Calculated properties

ordered Ta₀.₅Nb₀.₅C (space group P3m1) was studied in PW91, where its electronic density of states near the Fermi level (within about 0.4 eV) equals 0.338 states/eV per atom. Within GGA-PBEsol, chalcopyrite CuInSe2 (space group I-42d) (at 3 GPa) is found to have an a-axis lattice constant of 5.683 Å, a c-axis length of 11.45 Å, a crystal density of 6.040 g/cm3, an average nearest-neighbour interatomic distance of 2.416 Å, a min. Cu–1NN distance of 2.359 Å and a maximum first-shell bond length around copper of 2.359 Å. When CuInSe2 (chalcopyrite, I-42d) at ambient pressure is measured, a = 5.789, c = 11.612 Å (298 K) and the density is 5.77 g/cm³. Within LDA, Ag₂CuAl (space group P3m1) is found to have an electronic density of states near the Fermi level (within about 0.2 eV) of 0.204 states/eV per atom. Al₆AsP₂Sb₃ (space group Cm) was studied in HSE06@PBE, where its computed min. direct gap equals 0.976 eV. Within r²SCAN, Mo₂Cr₂CN₃ (space group P3m1) (remark: doubtful: it includes the strain energy of another functional's geometry) is found to have a formation energy from the elements of -0.38 eV per atom. Within MACE-MPA-0+D3(BJ) (machine-learned potential), ordered In₀.₇₅Al₀.₂₅Sb₀.₅As₀.₅ (space group C2) (-0.8% (100) biaxial strain) is found to have a volume per atom of 29.7 Å³/atom. Within r²SCAN, Mg3ZnO4 (space group R-3m) (+0.5% uniaxial strain along [11-20]) is found to have a volume per atom of 9.4 Å³/atom. MnGaS₂I (space group P2/m) was studied in PET-OMat-S (machine-learned potential), where its volume per atom equals 25.2 Å³/atom.